Calculated properties

According to r2SCAN+D3(BJ), Na2YScSeS3 in Pm (remark: doubtful: it includes the strain energy of another functional's geometry) has a mixing energy relative to Na2YScSe4 and Na2YScS4 in the P2/m structure of 2.145 meV/atom.